{"formula": "intermetallic Li4Na2HgPb", "sg": "P4/mmm", "xc": "WC", "electronic density of states near the Fermi level (within about 0.2 eV) [states/eV per atom]": 0.425}
{"formula": "Cu3AsSe4", "sg": "I-42m", "case": "at 6 GPa", "xc": "r²SCAN", "calculated energy band gap [eV]": 0.00, "lab value": "Cu3AsSe4 (I-42m) at ambient pressure: band gap = 0.88 eV (298 K)"}
{"formula": "Mg4Zn3O7", "sg": "R-3m", "xc": "r²SCAN", "ΔEf [eV per atom]": -2.40}
{"formula": "cadmium platinum hydride CdPtH6", "sg": "R-3m", "xc": "PBE+D3(BJ)", "ΔEf [eV per atom]": 0.08}
{"formula": "barium calcium tungsten sulfide Ba2CaWS6", "sg": "I4/m", "case": "-1% equibiaxial strain in (001)", "xc": "GGA-PBEsol", "remark": "doubtful: the gap is so narrow that the bands may be inverted", "electron effective mass m* [m_0]": 0.39}
{"formula": "CrHf2CN2", "sg": "I4/mmm", "xc": "MACE-MPA-0 (machine-learned potential)", "remark": "not the ground state", "bulk modulus K [GPa]": 250}
{"formula": "Mo2S3Se", "sg": "P21/m", "case": "-2.4% biaxial strain in the (001) plane", "xc": "r2SCAN+D3(BJ)", "mean atomic volume [Å³/atom]": 17.9}
{"formula": "lanthanum chloride LaCl3", "case": "nanosheet", "xc": "HSE", "calculated direct band gap [eV]": 6.744}
{"formula": "intermetallic MgW", "sg": "Cmmm", "case": "-1.5% equibiaxial strain in (001)", "xc": "GGA-PBE", "electronic density of states near the Fermi level (within about 0.2 eV) [states/eV per atom]": 0.547, "average Fermi velocity [10⁵ m/s]": 5.359, "energy difference ΔE with respect to the unstrained lattice [meV/atom]": 9.686, "mean in-plane normal stress in the tension-positive convention [GPa]": -6.237}
{"formula": "barium magnesium iron hydride BaMgFeH6", "sg": "F-43m", "xc": "GGA-PBEsol", "calculated energy band gap [eV]": 1.34}
{"formula": "α-BeCl2", "sg": "Ibam", "case": "+2% biaxial strain parallel to (100), zero out-of-plane strain", "xc": "MACE-MPA-0+D3(BJ) (machine-learned potential)", "remark": "without LO-TO splitting", "highest optical phonon frequency at Γ [cm^-1]": 664}
{"formula": "ordered Ta0.6Nb0.4C", "sg": "R-3m", "case": "+1% equibiaxial strain in (0001)", "xc": "PET-MAD-S 1.6 (machine-learned potential)", "energy difference ΔE with respect to the unstrained lattice [meV/atom]": 2.323, "mean in-plane normal stress in the tension-positive convention [GPa]": 3.321}